Calculations on Br substituting for one Ti atom 4.2 Å below the (100) surface of TiN with RPBE on rescaled rev-vdW-DF2 geometries (remark: the same calculation in rev-vdW-DF2 missed its lab check on pure metals) yield a substitutional formation energy E_f (μ_Br from gaseous HBr minus 1/2 H₂, μ_Ti from bulk solid Ti) of 9.98 eV. With BEEF-vdW on rescaled rev-vdW-DF2 geometries, we obtain for substitutional In at the Si site 5.1 Å below the Si/Ti-terminated Ti₅Si₃(0001) surface (remark: the same calculation in rev-vdW-DF2 missed its lab check on pure metals; run without spin, though it may be magnetic) a formation energy of substitutional In at the Si site relative to InH₃(g) − 3/2 H₂(g) and Si(s) of 0.46 eV.